Calculated properties

Hf5Fe4Ga (P4/mmm), (101) surface, 9.2 Å film by HSE06 (remark: doubtful) → work function 3.9 eV
Ga7NP2As4 (P1, No. 1), neutral V_Ga (site 3 of 7), 28-site supercell, all Δμ = 0 relative to the elemental phases by PBEsol+D3(BJ) (remark: doubtful: it includes the strain energy of another functional's geometry) → defect formation energy 3.6 eV
Zr5N5O2 (C2/m, No. 12), neutral V_N (5-fold site), supercell of 36 atoms by r2SCAN → mean outward shift of the defect site's first shell of neighbours 0.084 Å, largest shift of a host atom 0.185 Å
VPdNi6 (P4/mmm, No. 123), neutral Ni_Pd, supercell of 32 atoms by r2SCAN (remark: doubtful) → density of states within about 0.4 eV of the Fermi level 1.056 states/eV per atom, spin polarisation near the Fermi level -47.53 %, net spin moment of the cell 5.867 μB, largest spin moment on one atom 0.777 μB
Hf3Zr4N7 (R3, No. 146), Cl_N (site 2 of 3), 1 in every 14 substituted by SCAN (remark: doubtful: it includes the strain energy of another functional's geometry) → substitution energy 4.4 eV
cesium potassium antimonide (110) (Fm-3m, No. 225), 12.1 Å thick film by HSEsol → calculated smallest direct gap 0.867 eV [lab value: CsK2Sb (cubic, Fm-3m): band gap 1.0 eV (p-type photocathode)]
FeZn (P4/mmm, No. 123) by HISS → net moment 1.4 μB per atom
ordered NbW0.5Mo1.5 (Cmmm, No. 65), neutral Nb_W, 36-site supercell, all Δμ = 0 relative to the elemental phases by OFR2 (remark: doubtful: it includes the strain energy of another functional's geometry) → defect formation energy -0.2 eV
GeSi3C3Sn (P3m1, No. 156) by PET-OMAD-S (machine-learned potential) → shear modulus (Hill average) 78.65 GPa, Young's modulus (Hill average) 198.3 GPa, elastic constant C11 226.4 GPa, elastic constant C12 84.72 GPa, elastic constant C13 80.84 GPa, elastic constant C33 309.8 GPa
Y2IrNi (Amm2), (010) surface, 7.7 Å film by LDA → work function 3.5 eV
Pt2Al3 (P-3m1, No. 164), Na_Pt, 1 in every 18 substituted by rev-vdW-DF2 (remark: doubtful: it includes the strain energy of another functional's geometry) → substitution energy 4.1 eV
GeCu2O4 (C2/c, No. 15), B_Ge, 1 in every 4 substituted by BEEF-vdW (remark: doubtful) → net spin moment of the cell 0.075 μB, largest spin moment on one atom 0.479 μB
Sr2PbO4-type manganese orthogermanate (010), 13.9 Å thick film by r²SCAN+rVV10 (remark: not the ground state; doubtful: the result may have an error that comes from the set-up or the analysis) → largest spin moment on one atom 4.329 μB
Lu2Sc4Al2N (I4/mmm, No. 139) by PBEsol → calculated band gap 0.0 eV
La2AgSi (010) (P2_1/m, No. 11), 4.4 Å thick film by HSE06 (remark: doubtful: it includes the strain energy of another functional's geometry) → surface energy 0.8 J/m²
Rb2NiH4, (100)-cut slab, thickness t ≈ 9 Å (ordered-cell indices) by PBEsol → lattice constant a 5.862 Å, lattice constant b 7.837 Å, height between the outermost atoms 7.800 Å